Calculations on zinc monoselenide (P4₂/mnm, No. 136) (+1.5% biaxial strain parallel to (100), zero out-of-plane strain) with HSE yield an avg. NN distance rNN of 2.475 Å, a smallest first-neighbour distance of zinc of 2.475 Å and a maximum first-shell bond length around zinc of 2.529 Å. Calculations on BiCu₂Ca₂Sb (P4̄m2, No. 115) with HSE (remark: doubtful) yield a calculated lowest direct band-gap energy E_dir of 0.230 eV. Calculations on YFe2GeP (I4mm) (+2.4% uniaxial strain along [110], other dimensions held) with GGA-PBEsol yield an average DOS within approximately ±0.2 eV of the Fermi level of 0.563 states/eV per atom, an energy difference ΔE with respect to the unstrained lattice of 7.622 meV/atom and an applied uniaxial stress (σ > 0 for tension) of 7.033 GPa. Calculations on PtZn2Sn (P63/mmc) with r2SCAN+rVV10 (remark: doubtful: the k-mesh, or the interpolation on it, may be too coarse) yield an average DOS within approximately ±0.2 eV of the Fermi level of 0.211 states/eV per atom.